At the r2SCAN+rVV10 level, monoclinic K2Ag2ThS4 (space group No. 12) shows an average atomic basin volume of potassium from Bader analysis of 21.2 Å³, an average atomic basin volume of silver from Bader analysis of 19.2 Å³, an average atomic basin volume of thorium from Bader analysis of 20.5 Å³ and an average atomic basin volume of sulfur from Bader analysis of 30.2 Å³.